Calculated properties

At the r2SCAN ΔSCF on r2SCAN+rVV10 geometries level, a Cl atom (in Cl2Si; bonded to Si; one of 2 alike) of reacted SiCl2 (turned into Cl2HOSi (with OH from the slab, on Si)) on (101) surface of α-cristobalite SiO2 with a single-silanol density of 4.9 nm⁻² (surface concentration Γ = 0.61 nm⁻²) (remark: not checked against measurements; other products may be lower) shows a Cl 2p3/2 core-electron binding energy shift (ΔCEBE) relative to Cl bound to Si in an isolated SiCl2 molecule of -0.57 eV, an initial-state part of BE(Cl 2p3/2) − BE(2p3/2 of Si-bonded Cl in SiCl2 gas) of 0.00 eV and a final-state contribution to the Cl 2p3/2 core-level shift relative to Cl bonded to Si in gas-phase SiCl2 of -0.57 eV. At the rev-vdW-DF2 level, an adlayer of dmap on Ni(111) (0.85 nm² cell, dmap: 1-dimethylamino-2-propoxide) (remark: not checked against measurements) shows an adlayer energy of formation normalised per adsorbate, 1.2 adsorbates per nm², reference gases CH4, H2O, NH3 and H2 of 3.11 eV, an adlayer energy of formation normalised per adsorbate, 2.4 adsorbates per nm², reference gases CH4, H2O, NH3 and H2 of 3.53 eV, an adlayer energy of formation normalised per adsorbate, 3.5 adsorbates per nm², reference gases CH4, H2O, NH3 and H2 of 3.90 eV and an adlayer energy of formation normalised per adsorbate, 4.7 adsorbates per nm², reference gases CH4, H2O, NH3 and H2 of 4.21 eV. According to r2SCAN+rVV10, layered hexagonal phase of AlN with a gadolinium cation fraction of 8.33%, constrained to stay flat (film constrained in plane to the (0001) net of the wurtzite phase, equibiaxial strain -2%, alloy modeled by one Al44Gd4N48 SQS) has a volume/cation of 19.79 Å3, a ratio of lattice constants c/a of 1.526 and an average in-plane stress (positive = tensile, negative = compressive) of -42.4 GPa. According to HISS, an O vacancy near the interface of amorphous HfO2 on amorphous InGa3Zn2O8 (5.0 Å into the amorphous InGa3Zn2O8 from interface 2, at a site bonded to 2 Ga + 1 In) (remark: one site in one model; a nearby site is lower; a lower state of another sort isn't counted; includes a wider rearrangement of the stack; not converged with the cell's size; a lower structure may be missing; the same calculation in HSE06 missed its lab check) has an effective Hubbard correlation energy U of the defect at charge +1 of -2.70 eV. According to RPBE//r2SCAN+rVV10, the reaction 1/2 F2(g) → F(surface) on F/Si(100), coverage 8.5 F nm⁻², adsorbed on the clean p(2×2) buckled-dimer reconstruction (1.18 nm² slab cell) (remark: r2SCAN+rVV10 missed its lab check on metals; a rebuilt layer, which a real surface needn't reach) has an average reaction energy from zero to this coverage of -4.23 eV and an interval-averaged reaction energy (coverage from 6.8/nm² to the current coverage) of -3.62 eV. At the r²SCAN level, B_Si at the (113) twin boundary in C54 TiSi2 (Si-site substitution at a distance of 0.6 Å from the boundary plane, 0.72 nm² per solute atom, lattice parameters ordered a < b < c) (remark: not checked against measurements; the solute relaxes over 1 Å off that site) shows an impurity segregation energy with respect to a substitutional lattice site in bulk TiSi2 (negative if bound) of -1.33 eV. According to harmonic transition-state theory on rev-vdW-DF2, the surface reaction RhCl3(ads) + B(ads) → RhCl2(ads) + BCl(ads) on Rh(111) (remark: this method missed its lab check on barriers) has a common logarithm of the rate constant of the forward reaction in s⁻¹ per site, at 200 °C and unit coverages of 7.8, a common logarithm of the rate constant of the forward reaction in s⁻¹ per site, at 300 °C and unit coverages of 8.6, a common logarithm of the rate constant of the forward reaction in s⁻¹ per site, at 400 °C and unit coverages of 9.2 and a log10 of the reverse rate coefficient in s⁻¹ per surface site at 300 °C, for unit coverages of the reacting species of 3.8. According to r2SCAN+rVV10//rev-vdW-DF2, COH on Mo(110) (remark: the same calculation in rev-vdW-DF2 missed its lab check) has a formation energy relative to CH4(g), H2O(g) and H2(g) of 1.01 eV. According to rev-vdW-DF2, MoBr2 (Cmce) has a d_min(Br-Mo) of 2.565 Å and a shortest Mo-Mo interatomic distance of 2.627 Å. At the r2SCAN+rVV10 level, P21/c HfO2 with 3.12% of the cations replaced by Sr, charge-balanced by O vacancies at 1.56% site concentration (epitaxial constraint: polar phase (001), biaxial strain -2%, orientation of lowest energy for this phase, 1 SQS, Hf31SrO63) shows a mean net Bader charge of Sr of 1.58 e, a mean net Bader charge of Hf of 2.71 e and a mean net Bader charge of O of -1.36 e. At the PBEsol ΔSCF on r2SCAN+rVV10 geometries level, a C atom (bonded to 3 H and C; 3.0 Å above the adsorbate-free surface's top heavy atom; one of 2 alike) of intact adsorbed AlEt3 on bare NiSi(010), in the setting Pnma, whose b is the shortest axis (coverage 0.89 per nm²) (remark: not checked against measurements; the thin slab distorts; the surface is metastable, as it has a lower form; at best metastable, as a reacted form is lower) shows a core-level C 1s binding-energy shift (relative to C bonded to 3 H and C in gaseous AlEt3, after adding the adsorbate-free surface's work function) of -1.49 eV. At the RPA@PBEsol//r2SCAN+rVV10 level, NH3 adsorbed on bare InP(110) (coverage 0.68 per nm², intact) (remark: this method missed its lab check) shows an adsorption energy, negative when adsorption is favourable of -1.10 eV. According to HSE, a carbon dangling bond back-bonded to three silicon atoms near the interface of Al2O3 with the (0001) face of 4H-SiC (1.0 Å into the 4H-SiC from interface 2, the C face, (000-1), of 4H-SiC against Al2O3, total charge 0, reaction: C-H → bare C + H in a nearby bond) (remark: one path at one site in one model; the bonds that change differ from those named; this method missed its lab check) has a ΔE‡ (forward) of 3.06 eV. According to rev-vdW-DF2 on r2SCAN+rVV10 geometries, the reaction Hf-O + H2 → Hf-H + H-O of one molecule with one Hf-O bond in amorphous HfO2 (lowest found in a search over such bonds) (remark: barely checked against measurements; a learned potential made the glass; probably about 0.2 eV too low, to judge by coupled cluster on molecules; the search is unsure in glasses with a metal; the attacked bond doesn't fully break; a higher saddle may lie on the way) has a relative TS energy ΔE_TS (w.r.t. the gas-phase reactant and guest-free glass) of 0.70 eV. At the transition-state theory on r2SCAN+rVV10 level, bis(cyclopentadienyl)dimethylhafnium adsorbed on a full inhibitor layer of pyridine (bound by pyridine → pyridine*; 2.5 per nm²), less one molecule per cell, on bare Ru(0001) (1.57 nm² cell, gas at 10 Pa) (remark: not checked against measurements; with estimated vibrations) shows a log₁₀ of the equilibrium fractional surface coverage of the undissociated molecule at 250 °C, reactions excluded of 0.0. At the HSE level, a Mn dopant on a Ga site (Mn_{Ga}) in monoclinic InGaZnO4 (P2/m) (Ga and Zn ordered in rows, charge 0, spin 2, about Cs symmetry, nucleus: O with 2 Zn at 1.96 Å, 1 Mn at 1.97 Å and 1 Ga at 2.08 Å, 1.97 Å from the atom with the most spin) shows a principal component of A(¹⁷O) with the smallest absolute value of -6.35 MHz, an intermediate-magnitude principal value of the ¹⁷O hyperfine tensor of -8.86 MHz, a ¹⁷O HFC principal value A_ii (greatest in magnitude) of -9.68 MHz and a core contribution to the ¹⁷O Fermi contact term of 1.72 MHz. At the harmonic transition-state theory on r2SCAN+rVV10//rev-vdW-DF2 level, TaNCl2_ad → TaCl2_ad + N_ad on TaN(10-11) (ε phase, N termination) (remark: the same calculation in rev-vdW-DF2 missed its lab check on barriers; the saddle has no imaginary mode on a rigid slab) shows a log10 of the forward rate constant in s⁻¹ at 200 °C of -5.9, a log10 of the forward rate constant in s⁻¹ at 300 °C of -2.6, a log10 of the forward rate constant in s⁻¹ at 400 °C of -0.3 and a log10 of the reverse rate coefficient in s⁻¹ per surface site at 300 °C, for unit coverages of the reacting species of 7.7. At the PBE0-D3(BJ)//ωB97X-D3(BJ) level, the gas-phase dissociative ionization e⁻ + tBuCOOH → CH3C(CH2)(CH3)C(O)OH⁺ (rearranged) + H + 2 e⁻ (parent molecule: pivalic acid) shows a 0 K thermochemical threshold energy of 10.82 eV. According to HSE, silicon on the indium site with added hydrogen near the interface of a-HfO2 on a-In3GaZn2O8 (3.3 Å into the a-In3GaZn2O8 from interface 1) (remark: one site in one model; not checked against measurements) has a binding energy of H relative to interstitial H at 6.3 Å into the amorphous In3GaZn2O8, positive for bound, E_F at the a-In3GaZn2O8 VBM of -0.09 eV, a hydrogen binding energy with respect to interstitial H 6.3 Å into amorphous In3GaZn2O8 (positive = bound), Fermi level in the middle of the amorphous In3GaZn2O8 band gap of -0.09 eV and a H binding energy relative to interstitial H 6.3 Å into a-In3GaZn2O8, positive if bound, E_F at the CBM of a-In3GaZn2O8 of -0.09 eV. According to RPBE, the Σ21 (541)[-111] symmetric tilt grain boundary in CsCl-type RhAl (remark: not checked against measurements) has a grain boundary energy of 1.234 J m-2. According to LC-ωPBE, a dangling bond on an N atom bonded to two Ga and one Al, near SiO2/polar-Al0.25Ga0.75N interfaces (0.8 Å into the Al0.25Ga0.75N from interface 2, the N face, (000-1), of Al0.25Ga0.75N against SiO2, total charge 0, reaction: N• + H2 → N-H + H) (remark: one path at one site in one model; the start is hardly a minimum; the reactants have a lower arrangement; not checked against measurements) has a ΔE‡ (forward) of 0.05 eV and a reaction energy (negative = exothermic) of -0.84 eV. At the HISS level, an N dangling bond (backed by two Si and one Al) near the interface of Si3N4 on the polar faces of Al0.25Ga0.75N (1.2 Å into the amorphous Si3N4 from interface 1, the metal face, (0001), of Al0.25Ga0.75N against Si3N4, total charge 0, reaction: N• + H2 → N-H + H) (remark: one path at one site in one model; the released atom ends up bonded, not free; an end point may not be fully relaxed; the start is hardly a minimum; more than one step, with one saddle converged; no saddle lies above both ends; not checked against measurements) shows a ΔE‡ (forward) of 0.00 eV. At the r2SCAN on HSE06 geometries level, interstitial H next to interstitial H in rutile TiO2 (P42/mnm) (charge 0, spin 1, about C1 symmetry, nucleus: Ti with 6 O at 1.98 to 2.04 Å, with the most spin) shows a spin density integrated over the atom's Voronoi cell of 0.505 electrons. According to B3LYP-D4/C-PCM, the second intermediate in the aqueous cleavage of the Si-N bond of Si(OH)F2-NHSiH3 (a cluster model of silicon nitride) by HF with H3O⁺ (3 further explicit waters, etchant at 1 mol/L, its parts already together, associative path; at this point: adduct) has an internuclear distance of the scissile Si–N bond to the leaving group of 1.956 Å.